Calculated properties

r2SCAN+rVV10 with HSE06 band edges gives P63/mmc ZrNi3(10-10) on P21/c HfO2(10-1) (remark: this method failed a lab check: a barrier's change between two metals on one substrate) a Schottky barrier to the conduction band of 1.59 eV and a Schottky barrier to the valence band of 4.08 eV. r2SCAN with hybrid band edges gives the a-Y0.7Ca0.3O1.35/GaN insulator-semiconductor interface (remark: a learned potential made the glass; this method failed a lab check: barrier for electrons) an electron barrier height of 1.587 eV. r2SCAN+rVV10 with HSE06 band edges predicts that orthorhombic BaPd(010)/tetragonal BaTiO3(100) (remark: this method failed a lab check: a barrier's change between two metals on one substrate) has a Schottky barrier to the conduction band of 0.07 eV and a Schottky barrier to the valence band of 3.21 eV. r2SCAN with HSE06 band edges gives Cr on Cd2SeTe(001) (remark: this method failed a lab check: a barrier's change between two contacts on one III–V crystal; this method failed a lab check: a barrier's change between two nitrides or other such compounds on Si or Ge) a Schottky barrier to the conduction band of -0.14 eV and a Schottky barrier to the valence band of 1.24 eV.